[DFT (r2SCAN)] LiC₂O₂ (C2/m, no. 12), -1% biaxial strain in the (010) plane: strain energy per atom = 0.752 meV/atom, mean in-plane normal stress in the tension-positive convention = -1.117 GPa
[SevenNet-l3i5 (machine-learned potential)] LaBrClI (Pm, no. 6), +3.38% shear strain between [100] and [010]: strain energy per atom = 2.039 meV/atom, σ_shear = 0.580 GPa
[rVV10] laitakarite (Bi₄Se₃), +3% biaxial strain in the (0001) plane: strain energy per atom = 11.19 meV/atom, mean in-plane normal stress in the tension-positive convention = 1.890 GPa
[DFT-PBEsol] Cs2Pd2PtSe4 (Fmmm), +1.5% biaxial strain in the (010) plane, other dimensions held: strain energy per atom = 1.663 meV/atom, mean in-plane normal stress in the tension-positive convention = 0.606 GPa
[DFT (r2SCAN)] trigonal lithium niobate, +1% biaxial strain in the (0001) plane, other dimensions held: strain energy per atom = 1.720 meV/atom, mean in-plane normal stress in the tension-positive convention = 2.525 GPa
[DFT (LDA)] alpha′-Ag₃In (Pm-3m, no. 221), +5.4% shear strain between [110] and [001] (remark: doubtful): strain energy per atom = 4.581 meV/atom
[PET-OMat-S (machine-learned potential)] Sc₃ZrCu₂ (P4/mmm, no. 123), +2.4% biaxial strain in the (001) plane: strain energy per atom = 6.506 meV/atom, mean in-plane normal stress in the tension-positive convention = 2.232 GPa
[DFT (r2SCAN)] cubic boron nitride, +2.4% uniaxial strain along [111]: strain energy per atom = 9.721 meV/atom, uniaxial stress σ (positive in tension) = 22.11 GPa